Task: estimate the r²SCAN+rVV10 result for the reaction P-O + CH3OH → P-OCH3 + H-O of one molecule with one P-O bond in P-doped silica glass (PSG, atomic P/Si = 1/8, Si32P4O74 supercell) (at one 1.59 Å bond picked for a low product, with the attacked P bonded to 4 O, and the leaving O to 2 P at an angle of 132° to the bond) (remark: the glass is a bond-switching model; the highest of 2 saddles; the H passes by way of another atom; a higher saddle may lie on the way).
Answer: zero-point correction to the transition-state energy (relative to the free gas and the empty glass) -0.03 eV

Q: What does DD-PBE0 on HSE06 geometries give for the point defect Pt_Zr in monoclinic ZrO2 (charge -3, spin 1/2, about C1 symmetry, nucleus: Zr with 7 O at 2.08 to 2.31 Å and 1 Pt at 2.79 Å, 2.79 Å from the atom with the most spin) (remark: hardly checked against measurements for such a metal; this charge is never the stable one; the isotropic part lacks core polarization)?
A: The axial ⁹¹Zr hyperfine coupling b (A∥ = a + 2b) is -0.55 MHz.

Task: estimate the DD-r²SCAN result for a nearest-neighbor V_Ga–Ca_Ga pair in hexagonal GaN (net spin 2 μB at charge +2 and 1 μB at charge +1) (remark: the same atoms are lower as another defect).
Answer: mass-weighted displacement ΔQ between the charge states (+2/+1) 2.20 amu^½ Å and largest displacement of an atom between the charge states (+2/+1) 0.21 Å

Q: What does rev-vdW-DF2 give for the band of the rock of CH3 bonded to N (the 3rd highest in wavenumber of 4 such; 3 modes per cell) at the reacting site after the step N-H* + Hf(NMe2)4 → N-Hf(NMe2)3* + HNMe2 on Si3N4 (amorphous, surface NH2: 4.3 nm⁻², surface NH: 4.3 nm⁻²) (1.2 nm² cell) (remark: such values missed their lab check in r2SCAN+rVV10; one small patch, and a learned potential made the glass; the product may have lower forms)?
A: The harmonic wavenumber (intensity-weighted mean) is 1118 cm-1.

Q: What does DFT-r2SCAN give for a Zn atom (bonded to 4 O; 3.98 Å from the defect) at an O vacancy holding one H (charge +1; as H on metal; the missing O was bonded to 4 Zn; nearest metals Zn at 1.7 Å, Zn at 1.9 Å, Zn at 2.1 Å, Zn at 2.4 Å and Zn at 3.4 Å) in non-crystalline Ga-Zn oxide of metal composition Ga:Zn = 1:2 (remark: such values missed their lab check; a learned potential made the glass)?
A: The quadrupole coupling C_Q of ⁶⁷Zn is 34.5 MHz and the field-gradient asymmetry η is 0.29.

Task: estimate the rev-vdW-DF2 result for gaseous CdBr2 (from the crystal with space group R-3m, 1 formula unit per primitive cell).
Answer: dipole moment 0.01 D and lowest harmonic wavenumber 61 cm-1

Q: What does r²SCAN on r²SCAN+rVV10 geometries give for an N atom (bonded to 2 C and Si) of intact adsorbed SiMe2(NMe2)2 on bare Al(111) (coverage 0.91 per nm²)?
A: The Bader charge of N (ground state) is -1.57 e.

Task: estimate the LAK on r²SCAN geometries result for an O atom (bonded to 3 Ga and 1 Zn; 3.33 Å from the defect) at an O vacancy holding one H (charge -1; as H on metal; the missing O was bonded to 1 Ga and 3 Zn; nearest metals Zn at 1.7 Å, Ga at 1.7 Å, Zn at 1.8 Å, Zn at 2.1 Å and Zn at 3.7 Å) in non-crystalline Ga-Zn oxide of metal composition Ga:Zn = 1:1 (remark: such values missed their lab check; a learned potential made the glass; it may ionize in a larger cell; metals trap two of the electrons).
Answer: quadrupole coupling C_Q of ¹⁷O -2.88 MHz

Q: What does DFT-r2SCAN give for an O atom (bonded to 4 Zn; 2.97 Å from the defect) at interstitial H (charge -1; as H on metal; nearest metals Zn at 1.7 Å, Zn at 1.7 Å, Zn at 2.5 Å, Zn at 2.7 Å and In at 3.0 Å) in In-Ga-Zn oxide (amorphous, 2:1:3 metal atomic ratio) (remark: such values missed their lab check; a learned potential made the glass; usually not the lowest form at this charge; includes a lasting rearrangement of the glass)?
A: The quadrupole coupling C_Q of ¹⁷O is -2.80 MHz and the field-gradient asymmetry η is 0.27.

Q: What does RPBE//rev-vdW-DF2 give for CoCl on Co/Si-terminated CoSi(100) with 13.7 preadsorbed Si atoms per nm² (1.17 nm² cell) (remark: the same calculation in rev-vdW-DF2 missed its lab check on clean surfaces; the surface itself rearranges; the layer rearranges into a higher form than its reference, and a lower one may exist)?
A: The formation energy (against Co(s), HCl(g) and H2(g)) is -1.34 eV and the change in adsorption energy from the clean surface (positive if weaker) is -0.75 eV.

Q: What does rev-vdW-DF2 give for 3-atom Pd cluster on α-SiO2(101) (cristobalite) with a surface F density of 4.9 nm⁻² (unreacted with the surface) (remark: the same calculation in r2SCAN+rVV10 missed its lab check; the flat form isn't level)?
A: The energy of the heaped or upright form less the flat-lying form is -0.19 eV.

Q: What does DFT-r2SCAN give for the recoil ejection of H from the surface of rearranged form of amorphous InGaZnO4 with OH (kick along the outward normal to the H atom, which has 1 H-O bond to the surface and is outermost, 1.16 nm² cell at 0 K) (remark: a learned potential made the glass)?
A: The length of its H-O bond to the surface (before the kick) is 0.96 Å, the Bader charge of the kicked H (before the kick) is 0.64 e and the mean Bader charge of the O bonded to it (before the kick) is -1.29 e.

Q: What does PBEsol at r²SCAN's lattice give for Zr on Al's site next to interstitial H in wurtzite AlN in P63mc (charge -1, Cs symmetry, local vibrational mode: the highest of 3, mainly a stretch of Zr-H)?
A: The harmonic wavenumber is 1820 cm-1.

Task: estimate the PBEsol ΔSCF on r²SCAN+rVV10 geometries result for a C atom (in C2H5Zn; bonded to 2 H, C and Zn) of the adsorbed product of the step ZnEt2 → ZnEt* + Et* on bare Pd(111) (coverage 0.95 per nm²) (remark: not checked against measurements; the product may have lower forms).
Answer: core-level C 1s binding-energy shift (relative to C bonded to 2 H, C and Zn in gaseous ZnEt2, after adding the adsorbate-free surface's work function) -1.20 eV

Q: What does HSE06 ΔSCF on r²SCAN+rVV10 geometries give for a C atom (bonded to 2 C and F; one of 2 alike) of intact adsorbed hexafluorobutadiene on clean m-HfO2(-111) (coverage 0.76 per nm²) (remark: not checked against measurements; at best metastable, as a reacted form is lower)?
A: The core-level C 1s binding-energy shift (relative to C bonded to 2 C and F in gaseous C4F6) is -1.84 eV.

Q: What does RPBE//rev-vdW-DF2 give for Si2Cl6 coadsorbed with a pre-existing acetylacetonate adlayer (1.9 acac per nm²) on a Ni/Si-terminated NiSi(111) slab (1.54 nm² cell, acac: acetylacetonate) (remark: the same calculation in rev-vdW-DF2 missed its lab check on clean surfaces)?
A: The adsorption energy (negative if bound) is 0.42 eV.

Task: estimate the RPBE result for a homoepitaxial Ti adatom on Ti(0001) under 1.5% biaxial tensile strain (remark: the same calculation in r2SCAN+rVV10 missed its lab check on metal adatoms).
Answer: adsorption energy from the free atom (negative if bound) -4.020 eV

Q: What does DFT-PBEsol give for a sodium adatom on hafnium (0001) (remark: the same calculation in r2SCAN+rVV10 missed its lab check on metal adatoms)?
A: The adsorption energy from the free atom (negative if bound) is -2.067 eV.

Task: estimate the G0W0@ωB97X-D3(BJ)//ωB97X-D3(BJ) result for gaseous BH3(OH2) (name: aquatrihydridoboron).
Answer: binding energy of occupied level 1 (counted from the highest, with levels of like energy grouped) 11.4 eV, binding energy of occupied level 2 (counted from the highest, with levels of like energy grouped) 11.6 eV, binding energy of occupied level 3 (counted from the highest, with levels of like energy grouped) 14.3 eV, binding energy of occupied level 4 (counted from the highest, with levels of like energy grouped) 16.2 eV and binding energy of occupied level 5 (counted from the highest, with levels of like energy grouped) 19.0 eV

Q: What does r²SCAN+rVV10 give for a 6-layer stack of BN in Ab Bc Ca Ab Ca Bc stacking (sites lettered from the bottom, anions in capitals) (remark: not checked against measurements)?
A: The valence band maximum relative to the vacuum above (at K) is -5.969 eV, the share of the valence band maximum on layer 1 from the bottom is 100 %, the share of the valence band maximum on layer 2 from the bottom is 0.00 %, the share of the valence band maximum on layer 3 from the bottom is 0.00 %, the share of the valence band maximum on layer 4 from the bottom is 0.00 % and the share of the valence band maximum on layer 5 from the bottom is 0.00 %.

Q: What does PBEsol + spin-orbit coupling + Landauer transport give for oxygen at a Σ5 (001) twist grain boundary in face-centered cubic iridium (substituting for Ir, 1.35 solute atoms per nm²) (remark: the same calculation in r2SCAN missed its lab check on pure metals' clean boundaries; may not be converged)?
A: The specific resistance added to the clean boundary's is 0.069 fΩ m², the specific resistance is 0.681 fΩ m², the mean electron reflection probability is 56.7 % and the Landauer conductance per area is 0.8325 ×10¹⁵ S/m².

Task: estimate the DFT-r2SCAN result for an Sn atom inserted into amorphous TiO2 (charge +4, mean over cells' lowest sites) (remark: a learned potential made the glass).
Answer: Bader charge of Sn 2.60 e and net spin moment 0.0 μB

Task: estimate the r²SCAN+rVV10//rev-vdW-DF2 result for the elementary step Pt(cod)(ads) → Pt(cyclo[CH2CH2CHCHCH2CHCHCH])(ads) + H(ads) on Pt(111) (cod: 1,5-cyclooctadiene) (remark: the same calculation in rev-vdW-DF2 missed its lab check).
Answer: activation barrier from the adsorbed reactant 1.18 eV

Task: estimate the rev-vdW-DF2 result for the reaction SiH4* → SiH3* + H* on Co/Si-terminated CoSi2(110) (remark: this method missed its lab check; it probably has a faster way to split; no saddle, as the path falls straight to the products; a reactant or product has no intact minimum).
Answer: energy of the proposed path's top relative to the gas-phase reactant -0.18 eV

Task: estimate the r²SCAN with HSE06 band edges + a polaron self-interaction correction result for the point defect Mg_Si in zircon-type ZrSiO4.
Answer: zero phonon line (electron capture at charge -1) 4.75 eV, relaxation energy (electron capture at charge -1) 1.30 eV, mean phonon energy (electron capture at charge -1) 59 meV, lower bound on the Huang Rhys factor (electron capture at charge -1) 22.0, classical barrier to nonradiative capture (electron capture at charge -1) 2.30 eV and emission width at 300 K (electron capture at charge -1) 0.72 eV

Q: What does DFT-PBEsol give for diffusion of the pair of substitutional S and a vacancy on Si sites along the coincidence interface of Si-terminated CoSi2(111) with Si-terminated 3C-SiC(111) (matched at 9:13 surface cells, rotated by 13.9°, SiC strained by 1.5% and 1.5%) (remark: the same calculation in r2SCAN missed its lab check; an idealized interface)?
A: The segregation energy from the same defect in bulk CoSi2 (negative if bound) is -1.62 eV.

Task: estimate the binary-encounter-Bethe (BEB) theory on G0W0 levels//ωB97X-D3(BJ) result for gaseous B(iPr)3 (name: triisopropylborane) (remark: this method missed its lab check).
Answer: peak total electron-impact ionization cross section 29.4 Å²

Task: estimate the TASK on r²SCAN geometries result for ZnO:P (P63mc, [P] = 2.6×10²¹ cm⁻³, 6.25% of Zn sites) (periodic array of neutral dopants, at the undoped r2SCAN lattice, site symmetry m, no spin-orbit coupling) (remark: not checked against measurements).
Answer: Fermi level above the conduction band edge (undoped host with as many electrons in rigid bands) 1.711 eV and density of states at the Fermi level (undoped host with as many electrons in rigid bands) 3.2e+21 per eV per cm³

Q: What does r²SCAN-D4/SMD//B3LYP-D4 give for OH⁻-mediated Si–N bond breaking in the Si(OH)3-NH2 cluster model of silicon nitride in water (2 further explicit waters, etchant at 1 mol/L, associative path) (remark: this method missed its lab check)?
A: The Gibbs energy of the reactant complex relative to the separated reactants (25 °C) is -11.4 kJ/mol, the Gibbs energy of the first transition state relative to the separated reactants (Si-O forms, 25 °C) is 34.7 kJ/mol, the Gibbs energy of the first intermediate relative to the separated reactants (adduct, 25 °C) is 7.7 kJ/mol, the Gibbs energy of the second transition state relative to the separated reactants (H transfer, 25 °C) is 13.3 kJ/mol, the Gibbs energy of the second intermediate relative to the separated reactants (adduct, 25 °C) is -6.5 kJ/mol and the Gibbs energy of the third transition state relative to the separated reactants (H transfer, 25 °C) is -6.9 kJ/mol.

Task: estimate the DFT-r2SCAN result for a Ga atom (bonded to 4 O; 3.42 Å from the defect) at an O vacancy (charge +2; the missing O was bonded to 3 In; nearest metals In at 2.4 Å, In at 2.5 Å, In at 3.0 Å, Zn at 3.1 Å and In at 3.2 Å) in amorphous In-Ga-Zn oxide (In:Ga:Zn = 3:1:1) (remark: such values missed their lab check; a learned potential made the glass).
Answer: quadrupole coupling C_Q of ⁷¹Ga 19.4 MHz and field-gradient asymmetry η 0.20

Task: estimate the ωB97M-V//ωB97X-D3(BJ) result for the gas-phase protolysis Ru(dmpd)2 + HI → Ru(dmpd)I + Hdmpd (Hdmpd: 2,4-dimethyl-1,3-pentadiene, dmpd: 2,4-dimethylpentadienyl) (remark: this method missed its lab check on activation energies).
Answer: transition-state enthalpy at 298 K (relative to the separated reactants, singlet path, step 2 of 2) 9.8 kJ/mol

Q: What does PBEsol ΔSCF on HSE06 geometries give for an O atom (bonded to 3 Al at 1.90 to 1.93 Å; 2.5 Å from the defect's centre; 2.1 Å into the amorphous Al2O3 from the interface at the C face (000-1) of 4H-SiC) at an O vacancy (charge 0; 2.1 Å into the amorphous Al2O3 from the interface at the C face (000-1) of 4H-SiC) in a stack of Al2O3/4H-SiC(0001) (remark: atoms' shifts narrowly missed their lab check; one small model of the interface)?
A: The core-level O 1s binding-energy shift (relative to the same atom without the defect) is -0.11 eV, the initial-state part of the O 1s shift (relative to the same atom without the defect) is 0.14 eV and the final-state (screening) part of the O 1s shift (relative to the same atom without the defect) is -0.25 eV.